According to r2SCAN, Ta12Nb3Hg3N7 [P-31m] has a G of 102 GPa and a Young's modulus E of 265 GPa. At the HSE06 with spin-orbit coupling where it matters, at 300 K level, GaPO4 [P2/c] (carriers: electrons) shows an electron density-of-states effective mass (HSE06) of 0.51 mₑ.